With HSEsol, we obtain for the anti-CdCl2-type cesium oxide (11-20) surface (10.3 Å film) an EA of 1.08 eV. In experiments on Cs2O (R-3m), the electron affinity is 0.6 eV.
With DFT-PBE, we obtain for Li2NbBiO6 (R-3) a hole eff. mass (directional harmonic avg.) of 2.087 m0, a Voigt–Reuss–Hill shear modulus of 74.20 GPa, a Young's modulus (Voigt–Reuss–Hill average) of 184.2 GPa, an elastic stiffness c11 of 217.2 GPa and an elastic stiffness c12 of 53.09 GPa.
With SevenNet-0+D3(BJ) (machine-learned potential), we obtain for a neutral V_Te center (next to 3 In) in InSbSeTe2 (R3m, #160) (35-atom cell, from the pure elements) an energy of formation of 0.74 eV.
Calculations on the (101) surface plane of cupric oxide (CuO) (P42/mmc, #131) (10.1 Å film) with DFT-PBE yield an E_vac − EF of 4.97 eV. Measurements on CuO (C2/c) find a work function of 5.34 eV (photoemission).
With DFT-PBEsol, we obtain for the (10-10) surface of TaCr2 (P63/mmc) (12.6 Å film) (remark: doubtful) an E_vac − EF of 4.38 eV.
Calculations on Al3Ga3As4Sb2 (Cm, #8) with r²SCANh (remark: doubtful: it includes the strain energy of another functional's geometry) yield a mixing enthalpy with respect to Imm2 Al3As2Sb and Imm2 Ga3As2Sb of 2.330 meV per atom.
With PET-OMat-S (machine-learned potential), we obtain for Ti3CrN4 (P4/mmm, #123) a mean atomic volume of 9.4 Å³/atom.
With DFT-PBEsol, we obtain for a (100) film of HfTiSi2 (about 7 Å thick (on the ordered crystal's own axes), with Nb for the outermost Ti) an electronic DOS in a window of about ±0.2 eV centered on the Fermi energy of 0.670 states/eV per atom.
With DFT (LDA), we obtain for a neutral In_Ga center in InGaS2 (Pmn21, #31) (32-atom cell, from the pure elements) (remark: doubtful: it includes the strain energy of another functional's geometry) an energy of formation of 0.11 eV.
Calculations on Na2TaNbO6 (P4/m, #83) with optB88-vdW yield an effective mass of electrons of 0.43 m0.
Calculations on the Al2PSb (11-20) surface (R3m, #160) (18.5 Å film) with DFT-PBE yield an EA of 4.18 eV.
With DFT-PBEsol, we obtain for CaMn2Sb2 (P-3m1) (under -2.4% of biaxial strain in the (0001) plane (on the ordered crystal's own axes)) (remark: doubtful) an electronic DOS in a window of about ±0.4 eV centered on the Fermi energy of 0.418 states/eV per atom.
Calculations on a neutral Ge vacancy (next to 1 Si and 3 Sn) in SnSi2Ge3 (P3m1) (24-atom cell) with DFT-PBEsol yield an electronic DOS in a window of about ±0.4 eV centered on the Fermi energy of 0.241 states/eV per atom.
Calculations on SrPtGe3 (I4mm, #107) with DFT-PBEsol yield an electronic DOS in a window of about ±0.2 eV centered on the Fermi energy of 0.325 states/eV per atom.
With DFT-PBEsol, we obtain for the germanium disulfide-II (110) surface (5.9 Å film) a calculated smallest direct gap of 2.005 eV.
With DFT (LDA), we obtain for MgCdZn2O4 (Pm, #6) a mean atomic volume of 12.4 Å³/atom.
Calculations on Ta3NbAs6P2 (Cm) with MACE-MPA-0 (machine-learned potential) yield a B0 of 147 GPa.
With DFT-r2SCAN, we obtain for an Au_Cu center in Al2Cu (P-3m1, #164) (under +2% of biaxial strain in the (0001) plane ({111} on the underlying cubic axes), 1 in 9) (remark: doubtful: it includes the strain energy of another functional's geometry) a substitution energy of -0.54 eV.
With DFT-PBEsol, we obtain for the AuCd (11-20) surface (R-3m, #166) (9.0 Å film) an E_vac − EF of 4.17 eV.
Calculations on CuPt-ordered GaInAs2 (R3m) with DFT-HSE06 yield a calculated smallest direct gap of 0.480 eV. When Ga0.5In0.5As (alloy, F-43m) is measured, the band gap is 0.72 eV (polycrystal, 300 K, direct, n = 5e16 to 2.5e18 cm-3, photoconductivity).
Calculations on LaLu2YO6 (Pm, #6) with SevenNet-l3i5+D3(BJ) (machine-learned potential) yield a mean atomic volume of 13.8 Å³/atom.
Calculations on an As_Se center in palladium diselenide (PdSe2) (Pbca, #61) (1 in 16) with rVV10 yield an electronic DOS in a window of about ±0.4 eV centered on the Fermi energy of 0.570 states/eV per atom.
With SevenNet-l3i5 (machine-learned potential), we obtain for FeNi3B2 (Fmm2, #42) (remark: without LO-TO splitting) a highest-frequency Γ mode without LO–TO splitting of 511 cm⁻¹.
Calculations on a neutral As-on-Al antisite (4-fold site) in Al3N2As (Imm2) (30-atom cell, from the pure elements) with r²SCAN+SOC (remark: doubtful: it includes the strain energy of another functional's geometry) yield an energy of formation of 2.85 eV.
Calculations on MnFeCl4 (C2/m, #12) with rev-vdW-DF2 yield an electronic DOS in a window of about ±0.2 eV centered on the Fermi energy of 0.670 states/eV per atom, a degree of spin polarisation around EF of -99.99 % and a largest on-site spin moment of 4.410 μB.
With DFT-PBE, we obtain for Si2CGe (P3m1, #156) (remark: doubtful: it includes the strain energy of another functional's geometry) a ΔEf of 0.39 eV per atom.
With DFT (LDA), we obtain for Sc4As3P (Pm-3m, #221) an isotropic aggregate VS of 3.637 km s⁻¹ and a Debye temperature (elastic) of 451.2 K.
With DFT-PBEsol, we obtain for Ge substituting for Al in Pt6ZnAl (P4/mmm) (1 in 4) a lattice parameter a of 3.883 Å, a c lattice constant of 7.739 Å, a doped-site bond distance d_avg, averaged over the 12 nearest neighbours of 2.753 Å and a relative change in mean atomic volume of 0.371 %.
Calculations on YNiAl (P31m, #157) with DFT-PBEsol yield an electronic DOS in a window of about ±0.4 eV centered on the Fermi energy of 0.711 states/eV per atom.
Calculations on VSSe (P63mc, #186) with MS2 yield a calculated E_gap of 0.00 eV.
With PET-OMat-S (machine-learned potential), we obtain for SnSi3C2Ge2 (P3m1) a ΔEf of 0.38 eV per atom.
Calculations on the (0001) surface of α-quartz SiO2 (P3221) (16.3 Å film) with DFT (LDA) yield a VBM depth below vacuum of 8.65 eV. Measurements on SiO2 (amorphous) find an ionisation energy of 9.4 eV.